Calculations on a neutral Sr interstitial in SrAu3Ge in C2/m (30-atom cell, from the pure elements) with HSE06 hybrid DFT (remark: doubtful: it includes the strain energy of another functional's geometry) yield a formation energy of 0.7 eV.
Calculations on a neutral native Ca interstitial in Ca<sub>3</sub>In<sub>8</sub>Mg<sub>3</sub> in #12 (pure-element reservoirs, 28-atom supercell) with r2SCAN meta-GGA yield a formation energy of 1.7 eV.
Calculations on a neutral S-site vacancy (next to 1 Hf and 2 Nb) in HfNb<sub>2</sub>S<sub>8</sub>Sn in #10 (pure-element reservoirs, 24-atom supercell) with PET-OMat-S (machine-learned potential) (remark: doubtful: it includes the strain energy of another functional's geometry) yield a formation energy of 2.5 eV.
Calculations on a neutral Ga vacancy (next to 1 N) in Ga2AlN2P in P3m1 (24-atom cell, from the pure elements) with PET-OMAD-S (machine-learned potential) yield a formation energy of 1.0 eV.
With GAM, we obtain for a neutral Ga-site vacancy (next to 1 As and 3 Sb) in AsGa<sub>2</sub>In<sub>5</sub>Sb<sub>6</sub> in #8 (pure-element reservoirs, 42-atom supercell) (remark: doubtful: it includes the strain energy of another functional's geometry) a formation energy of 2.1 eV.
Calculations on a neutral Hf antisite on the Te site in Hf<sub>6</sub>PtTe<sub>2</sub> in #157 (pure-element reservoirs, 27-atom supercell) with PET-OMat-S (machine-learned potential) yield a formation energy of 1.7 eV.
Calculations on a neutral La-site vacancy (next to 2 Au and 5 Pt) in AuLa<sub>4</sub>Pt<sub>3</sub> in #25 (pure-element reservoirs, 32-atom supercell) with DFT (PBEsol) (remark: doubtful) yield a formation energy of 3.2 eV.
Calculations on a neutral P-site vacancy (site 1 of 2) in GeIn<sub>2</sub>P<sub>4</sub>Sn in #42 (pure-element reservoirs, 32-atom supercell) with HSE06 hybrid DFT (remark: doubtful: it includes the strain energy of another functional's geometry) yield a formation energy of 0.4 eV.